DFT results

Q: What does r2SCAN ΔSCF on r2SCAN+rVV10 geometries give for a C atom (bonded to 3 H and C; one of 2 alike) of intact adsorbed iPrOH on bare Co(0001) surface (coverage 1.19 per nm²) (remark: not checked against measurements)?
A: The initial-state part of the C 1s shift (relative to C bonded to 3 H and C in gaseous iPrOH, a mean over 2 such atoms, after adding the adsorbate-free surface's work function) is 1.18 eV.

Task: estimate the r2SCAN ΔSCF on r2SCAN+rVV10 geometries result for a C atom (bonded to 3 F and C; C-F 1.32 to 1.41 Å, C-C 1.50 Å) of intact adsorbed hexafluoroacetylacetone (enol) on bare (010)-oriented β-Ga$_2$O$_3$ surface (coverage 0.73 per nm²) (remark: not checked against measurements; the surface is metastable, as it has a lower form; at best metastable, as a reacted form is lower; a bond of the surface opens).
Answer: initial-state part of the C 1s shift (relative to C bonded to 3 F and C in gaseous Hhfac, 1.34, 1.34, 1.34 and 1.52 Å from its heavy neighbours) 0.68 eV